Computed values

When Al<sub>3</sub>AgNi<sub>2</sub> [P3m1] is calculated with HSE06 hybrid DFT, the computed band gap is 0.00 eV.
We ran HSE06 hybrid DFT on MnHf<sub>2</sub>B<sub>2</sub> [P4/mbm] and found that its computed band gap is 0.00 eV.